Simulation summary

a mean-field microkinetic model on RPBE//rev-vdW-DF2 (worse than guessing on published processes) predicts that thermal Mo ALD on Mo(110) (MoOCl$_{4}$/purge/AlH$_{3}$(N(CH$_{3}$)$_{3}$)/purge) (doses: 10 Pa for 2 s then 100 Pa for 10 s, with 5 s purges) (remark: this model missed its lab check; saturation is unsure, as dense layers rebuild the surface; growth, with solid Al2O3 favoured; the co-reactant alone keeps depositing its own metal) has a net growth per cycle (GPC) of Mo at 100 °C of 1.3 atoms/nm².